DFT results

Formula; Space group; Case; Method; Remark; Result
CH3CH adsorbed on Si-terminated tetragonal MoSi2(112); -; -; rev-vdW-DF2; -; "shortest bond from adsorbate C to surface Si 1.91 Å; C-H bond length within the adsorbate 1.10 Å; C-C bond length within the adsorbate 1.52 Å"
B3-type AlN with cation-site occupancies of 25% Mg and 25% Si; -; 0 GPa, Al24Mg12Si12N48 quasirandom supercell, single configuration; HSE06 on r2SCAN+rVV10 geometries; not checked against measurements; "highest filled level relative to the wurtzite phase's (aligned at the anions) 0.04 eV; lowest empty level relative to the wurtzite phase's (aligned at the anions) -0.81 eV"
bare NiAl(110); -; "reaction [C6H6N]* + MoCl5 → Cl* + [C6H6N]MoCl4 at a full inhibitor layer of aniline (bound by aniline → C6H6N* + ½ H2; 4.3 per nm²), 0.92 nm² cell, gas at 10 Pa"; transition-state theory on r2SCAN+rVV10; "not checked against measurements; a lower path may exist; from a constrained structure, not a true saddle; the top may be a constrained point on the way into the layer; with estimated vibrations"; log10 of the reaction probability per collision (400 °C) -12.4
Ag; Fm-3m; Sn on Ag's site; DFT-PBEsol; this method missed its lab check; isotropic principal value of the elastic dipole (positive if it expands the crystal) 4.5 eV
gaseous HfCp2(OMe)⁻; -; singlet, anion of: bis(cyclopentadienyl)(methoxo)hafnium; ωB97X-D3(BJ); "more diffuse functions might bind the anion more; the ion is at best metastable"; "shortest Hf-C distance (center to ligand) 2.363 Å; longest Hf-C distance (center to ligand) 2.593 Å; Hf-O distance 2.010 Å; Cp-Hf-Cp angle 132 degrees; smallest Cp-Hf-O angle 109 degrees; largest Cp-Hf-O angle 119 degrees"
H-terminated Ge(111); -; "reaction SiH4(g) + H* → SiH3* + H2(g) (exchange with a surface group; the molecule's Si atom gives one of its own H atoms to the leaving group, and takes the surface's) at a surface Ge atom, 1.25 nm² simulation cell"; ωB97M-V//r2SCAN+rVV10 with a CCSD(T) cluster correction; not checked against measurements; "activation barrier (from the adsorbed state) 2.57 eV; transition-state energy (relative to the separated reactants) 2.39 eV; reverse barrier (from the adsorbed products) 2.73 eV; overall barrier (largest rise from any state to a later one, desorption included) 2.57 eV"
unpassivated MgO(100) surface; -; etch step Cl2(g) → Cl (on 1 Mg) + Cl (on 1 O) (Cl2 breaking its Cl-Cl bond), lateral cell size: 1.41 nm²; r2SCAN+rVV10; -; Cl-Cl distance at the transition state (a bond that the reaction breaks) 2.86 Å
HF-aided reaction of liquid water with SiH2(SiH3)-Br (a cluster model of silicon after a halogen etch) that breaks the Si-Br bond; -; 3 added explicit waters, c(etchant) = 1 mol/L, along the associative path; LC-ωPBE-D3(BJ)/SMD//B3LYP-D4; "this method missed its lab check; rough, as its top isn't a saddle"; "Gibbs energy barrier at 25 °C (largest rise from the reactants or any minimum reached first, even off the path) 38.4 kJ/mol; log10 of the Eyring rate per bond in s⁻¹ (25 °C, 1 mol/L of etchant) 6.1"